Calculated properties

SrPdH4 [Immm, No. 71], +4.5% [001]/[100] shear strain / DFT (LDA) / calculated energy band gap: 1.07 eV
LaCo2SnSi [I4mm], on the lattice of LaCo2SiGe / r²SCAN+rVV10 / calculated energy band gap: 0.00 eV
CdHg5S4Te2 [P3m1, No. 156], +2% uniaxial deformation along [11-20] / DFT-r2SCAN / cell parameter a: 4.325 angstrom / lattice parameter c: 21.19 angstrom / volumetric mass density: 7.142 g cm⁻³ / mean distance to the closest neighbouring atom: 2.626 angstrom / shortest Hg–neighbor distance in the first coordination shell: 2.550 angstrom / maximum first-shell bond length around mercury: 2.855 angstrom
KLi2F3 [Immm, No. 71], (010) in-plane biaxial strain of +1.6%, no out-of-plane cell relaxation / DFT-PBEsol / E_strain: 1.983 meV atom⁻¹ / average in-plane stress (σ_xx + σ_yy)/2 (tensile > 0): 1.656 GPa
CaTl2SnSe4 [I-42m] / DFT-HSE06 / conduction-band effective mass: 0.50 m_e
BaAg3In [I4mm, No. 107] / rev-vdW-DF2 / density of states within about 0.2 eV of the Fermi energy: 0.472 states/eV per atom
Sc6Al2CO [Fm-3m, No. 225] / SevenNet-0 (machine-learned potential) / formation energy from the elements: -1.15 eV atom⁻¹
MoN2F4 [P-1], -1.6% uniaxial strain along [100] / r²SCAN+rVV10 / softest optical mode frequency at q = 0 (negative if unstable): 31.67 cm^-1